Calculated properties

aqueous equilibrium [VOF4]²⁻ + F⁻ ⇌ [VOF5]³⁻ by ωB97M-V/C-PCM//B3LYP-D4 with no outer waters (remark: the same calculation in ωB97M-V/SMD missed its lab check) → decadic logarithm of the complexation constant at 25 °C -3.9
cyclo[CH(CH2CH3)CH2CH2CH2CH2CH2]_ads → cyclo[C(CH2CH3)CH2CH2CH2CH2CH2]_ads + H_ads at the ruthenium (0001) surface by harmonic transition-state theory on r²SCAN+rVV10//rev-vdW-DF2 (remark: the same calculation in rev-vdW-DF2 missed its lab check on barriers) → log10(k1/s⁻¹), forward step, T = 200 °C 4.6, log10(k1/s⁻¹), forward step, T = 300 °C 6.1, log10(k1/s⁻¹), forward step, T = 400 °C 7.2, log10 of the reverse reaction rate per site in s⁻¹ at unit coverages and 300 °C 5.3, base-10 logarithm of the reactive sticking coefficient at 300 °C -0.4
Ge(001)-(2×1), bare except at the reaction site, reaction GeH2* → Ge* + H2(g) (elimination from an adsorbed fragment; the group's H leaves with one of its own H atoms) bridging neighbouring atoms of two dimers in one row (Ge and Ge), 2.56 nm² cell by rev-vdW-DF2//r²SCAN+rVV10 (remark: not checked against measurements; other bonds change too; the surface rearranged as it relaxed) → ΔE_rxn (separated products) 0.22 eV, reaction energy with products still adsorbed 0.86 eV
otherwise H-passivated 4H-SiC(0001) surface with bilayer-high steps, reaction PH3(g) → PH2* + H* (dissociative adsorption; PH2 goes to the Si atom and H to the C atom) at an atom of a step's edge and a top atom bonded to it (bare C and bare Si), 2.62 nm² cell by transition-state theory on r²SCAN+rVV10 (remark: this method missed its lab check on barriers) → log rate (base 10, s⁻¹ per free site) with the gas at 1 Torr as the initial state, at 1100 °C 4.0, log rate (base 10, s⁻¹ per free site) with the gas at 1 Torr as the initial state, at 1350 °C 3.9, log rate (base 10, s⁻¹ per free site) with the gas at 1 Torr as the initial state, at 1600 °C 3.9, log10(k/s⁻¹) from the adsorbed state at 1100 °C 10.2, log10(k/s⁻¹) from the adsorbed state at 1350 °C 10.6, log10(k/s⁻¹) from the adsorbed state at 1600 °C 10.8
tetragonal (P42/nmc) ZrO2 with Te on 12.5% of the cation sites, stress-free, one quasi-random Zr28Te4O64 cell by PBEsol (remark: not checked against measurements) → shortest cell edge in the pseudocubic setting 5.113 Å, bpc (apc ≤ bpc ≤ cpc) 5.119 Å, long-axis lattice parameter of the pseudocubic cell 5.224 Å
isolated neutral Ca–Ba atom pair, lowest electronic state found, classical scattering by the repulsive part of the potential, Ba striking Ca at rest, by laboratory energy by scalar-relativistic r²SCAN (remark: not checked against measurements) → stopping cross section due to elastic nuclear collisions at 443 eV 788 eV Å², stopping cross section due to elastic nuclear collisions at 1328 eV 1380 eV Å²
bare Si(100), with buckled dimers (p(2×2)), C atom (bonded to O and Co; one of 2 alike) of intact adsorbed Co(CO)3(NO), coverage 0.85 per nm² by HSE06 ΔSCF on r²SCAN+rVV10 geometries (remark: not checked against measurements; less sure, as electrons probably drifted into a level that the hole pulls down) → ΔBE(C 1s) vs. C bonded to O and Co in Co(CO)3(NO)(g) -2.13 eV
F_O in low-density a-InGaZnO4 (4.75 g/cm³), at an O site originally bonded to Ga at 1.86 Å, Ga at 1.89 Å, In at 2.23 Å by HSE06 (relaxed in HSE06) (remark: a learned potential made the glass; not checked against measurements; one site in one model) → O-vacancy filling reaction energy vs. ½F2 (q_empty = 0, q_filled = +1, EF at CBM, favorable below zero) -4.43 eV, O-vacancy filling reaction energy vs. ½F2 (q_empty = +2, q_filled = +1, EF at CBM, favorable below zero) -4.98 eV
pristine mixed-dimer-terminated InP(001)-2×4, reaction AsH2C(CH3)3(g) → AsHC(CH3)3* + H* (dissociative adsorption; AsHC(CH3)3 goes to the In atom and H to the P atom) at the two atoms of one dimer (bare In and bare P), 2.77 nm² cell by r²SCAN+rVV10 → change in activation energy on including ZPE, with the adsorbed state as the initial state -0.09 eV, change in the transition-state energy on including ZPE, versus separated reactants -0.08 eV, zero-point energy correction to the adsorption energy before reaction 0.01 eV, ZPE correction to the reaction energy, separated reactants → product 0.00 eV
an intermediate of the gas-phase reaction Hf(CH3O)3Cp + Si(NH2)4 → Hf(CH3O)2(NH2)Cp + Si(NH2)3(OCH3), singlet, with both the old and the new bonds; second reactant: a molecular model of an amino group; surface modeled: silicon nitride by ωB97X-D3(BJ) → relative entropy at 298 K and 1 bar (vs. separated reactants) -240.5 J/(mol K), additional inter-reactant Hf–N bond distance 2.40 Å, MBO of the extra Hf–N bond between the two reactants 0.44, sum of Hirshfeld atomic charges Σq over the fragment from reactant 1 -0.08 e
gaseous FeBr by PBE0-D3(BJ) (remark: a ground state's spin is unsure) → energy of the sextet relative to the quartet -15.2 kJ/mol
amorphous In-Ga-Zn oxide (In:Ga:Zn = 4:2:3), In atom (bonded to 5 O; 3.84 Å from the defect) at interstitial H (charge -1; as H on metal; nearest metals Zn at 1.6 Å, Zn at 2.0 Å, Ga at 2.5 Å, In at 3.2 Å and In at 3.2 Å) by r2SCAN (remark: not checked against measurements; a learned potential made the glass; usually not the lowest form at this charge; without the cell's charged background, about 0.2 eV higher per unit of positive charge; with the core hole its sign may differ) → initial-state contribution to the In 1s binding energy shift from the average over In atoms in the defect-free film 0.04 eV, In 1s binding energy shift in the initial-state approximation, relative to the same atom without the defect -0.03 eV
bare RuAl(110), surface Ru atom (bonded to 6 Al and 4 Ru, and to C of the adsorbate; level with the adsorbate-free surface's top heavy atom) beside reacted hexafluorobutadiene (split into 3 × F (on Al and Ru) and C4F3 (on Al and Ru)), coverage 1.00 per nm² by RPBE ΔSCF on r²SCAN+rVV10 geometries (remark: its lab check passed, but had no case like this; its calibration, in a metal, may not carry over; other products may be lower) → Ru 3d5/2 XPS peak position on a Fermi-referenced binding-energy scale calibrated with one measured line 279.20 eV
dissociation of CH2I⁻ into CHI⁻ and H in the gas phase by ωB97M-V//ωB97X-D3(BJ) (remark: not checked against measurements) → energy of dissociation at 0 K 3.85 eV
Sc-substituted wurtzite GaN (50% cation-site substitution), (0001) film at +2% biaxial strain, one quasi-random Ga24Sc24N48 cell, uniform polarization reversal through the layered hexagonal structure by r²SCAN+rVV10 (remark: not checked against measurements) → ferroelectric switching barrier 90.0 meV per formula unit, energy difference between the reversed and initial states at fixed dopant positions 2.2 meV per formula unit
gaseous AlMe3(AsH3)⁺, doublet, cation of: (arsine)trimethylaluminium by ωB97X-D3(BJ) → net atomic charge of aluminum in the Hirshfeld scheme 0.51 e, Hirshfeld charge q of the least positively charged methyl ligand -0.10 e, highest Hirshfeld charge on any one methyl ligand 0.26 e, Hirshfeld charge on the arsine ligand 0.44 e, spin population (Hirshfeld) of the aluminum atom 0.13, minimum stockholder (Hirshfeld) spin population summed over the atoms of one methyl ligand 0.05
non-crystalline HfO2 layer over a non-crystalline In2O3 underlayer, In atom (bonded to 5 O at 2.07 to 2.18 Å; 1.4 Å into the amorphous In2O3 from the interface) in a stack by HSE06 (remark: one small model of the interface) → ground-state In partial charge from intrinsic atomic orbitals 1.25 e
CoSi2 growth by thermal ALD on silicon-terminated CoSi2(111) from cobalt acetylacetonate, Co(acac)3, then SiH4 and finally H2, doses: 10 Pa for 2 s then 100 Pa for 10 s then 100 Pa for 10 s, with 5 s purges, acac: acetylacetonate by a mean-field microkinetic model on rev-vdW-DF2 (worse than guessing on published processes) (remark: this model missed its lab check; growth from the precursor alone may be false; the model has no sink for the precursor's carbon, so any that stays limits growth; no growth of CoSi2, with solid SiO2 favoured; that may be false, as this functional puts deposition too far uphill; not yet steady) → net growth per cycle (GPC) of Co at 200 °C 0.0069 atoms/nm², net growth per cycle (GPC) of Si at 200 °C 0.014 atoms/nm²
m-HfO2, substitutional lithium on the hafnium site, charge -3 by HSE06 (remark: rough, as an atom is too loosely held to be harmonic) → k_stretch(Li–O) for the 7th nearest O -0.9 eV/Å²
B19 MoRh (Pmma), r2SCAN structure, axes b < a < c by r²SCAN + SOC (remark: the lattice has imaginary phonons at 295 K in one or more functionals) → average carrier speed at the Fermi level 6.23 ×10⁵ m/s
the reaction Ti(HI)NI3* → TiNI3* + HI* on N/Ti-terminated TiN(100) by r²SCAN+rVV10//rev-vdW-DF2 (remark: the same calculation in rev-vdW-DF2 missed its lab check; no saddle was found on the path) → barrier along the proposed path, relative to the adsorbed reactant 0.15 eV
the gas-phase dissociative ionization e⁻ + SiMe2(NH2)2 → SiMe2(NH2) + NH2⁺ + 2 e⁻ by CCSD(T)//ωB97X-D3(BJ) (remark: not checked against measurements) → thermodynamic threshold (T = 0 K) 15.82 eV
AlCl3 precursor or reactant on an unpassivated cubic TaN (100) surface, distorted, coverage 0.65 per nm², intact by RPA@PBEsol//r²SCAN+rVV10 (remark: not checked against measurements; the thin slab distorts; counts from the monomer, though the vapour can be largely dimers; the surface is metastable, as it has a lower form) → adsorption energy E_ads (negative = exothermic) -3.07 eV
gas-phase dissociation Ru(CO)3(thf)⁺ → Ru(CO)3⁺ + THF, thf: tetrahydrofuran by ωB97M-V//ωB97X-D3(BJ) (remark: not checked against measurements; far from the other functionals) → energy of dissociation at 0 K 2.06 eV
c-BP, lithium at an interstitial site, charge +1, no free-carrier scattering, 1e20 defects/cm³ by HSE06 (partly with r²SCAN force constants) + T-matrix and Boltzmann transport (remark: the same calculation in r2SCAN missed its lab check on dopants that give free carriers) → lattice thermal conductivity κL at 200 K 719 W/mK, lattice thermal conductivity κL at 400 K 288 W/mK, lattice thermal conductivity κL at 600 K 184 W/mK
gas-phase reaction RhF3 + SiH4 → RhHF2 + SiH3F by transition-state theory on CCSD(T)//ωB97M-V (remark: not checked against measurements; the program warned about an electronic state; a large T1 diagnostic; the reactants first form a complex; oxidative addition wasn't searched; at the collision or kT/h limit) → base-10 logarithm of the per-molecule reaction rate in s⁻¹ at 400 °C and p(co-reactant) = 100 Pa 6.8
gaseous tris(methylcyclopentadienyl)scandium (Sc(MeCp)3), C atom (bonded to 3 C and Sc; one of 3 alike), isolated molecule by HSE06 ΔSCF on r²SCAN+rVV10 geometries (remark: its lab check passed, but lacked some of these elements) → C 1s binding energy (referenced to the vacuum level, calibrated to one measured line) 289.76 eV, C 1s BE shift from C with 4 bonded H neighbors in CH4 vapor -1.08 eV
gas-phase dissociation Rh(C5Me5)(cod) → Rh(C5Me5) + cod, cod: 1,5-cyclooctadiene by r²SCAN-D4//ωB97X-D3(BJ) (remark: not checked against measurements) → dissociation energy at 0 K 4.06 eV
cyclo[CH(O)CHCH2CH2CHCH]_ads → cyclo[CH(O)CHCH2CHCHCH]_ads + H_ads at the iridium (211) surface by RPBE//rev-vdW-DF2 (remark: not checked against measurements) → reaction energy with each species adsorbed separately -0.42 eV
O at the Σ13 (431)[-111] symmetric tilt grain boundary in bcc Mo, substituting for Mo 1.4 Å from the boundary plane, one solute atom per 1.01 nm² by r2SCAN (remark: this method missed its lab check; the solute relaxes over 1 Å off that site) → energy change on moving the solute from an interstitial site in bulk Mo to the segregation site -1.24 eV
aqueous half-reaction [IrCl2(H2O)4]²⁺ + e⁻ ⇌ [IrCl2(H2O)4]⁺ by ωB97M-V/SMD//B3LYP-D4 with 12 explicit outer waters (remark: the method's mean absolute error on like measurements is 0.19 V) → standard-state reduction potential referenced to SHE 1.65 V
tetragonal (P42/nmc) HfO2:Ni with Ni at a cation-site fraction of 3.12% and compensating V_O at an O-site fraction of 1.56%, stress-free, one quasi-random Hf31NiO63 cell by PBEsol (remark: not checked against measurements; the tetragonal cell is distorted, and is tetragonal only on average; the cell is held, and may deform if free) → mean optical dielectric constant 5.18